First-principles data

| compound | theory | remark | distance in the product between the formerly bonded Sc and Cl atoms [Å] | Sc–Cl Mayer bond order in the product (broken bond) | d(Sc–Si) of the new bond in the product [Å] | Sc–Si Mayer bond order in the product (new bond) | d(Si–Cl) of the new bond in the product [Å] | Si–Cl Mayer bond order in the product (new bond) |
|---|---|---|---|---|---|---|---|---|
| gas-phase insertion ScCp2Cl + SiF2 → Sc(SiClF2)Cp2 | ωB97X-D3(BJ) | the bond is only partly broken in the product | 2.64 | 0.48 | 2.62 | 0.77 | 2.25 | 0.71 |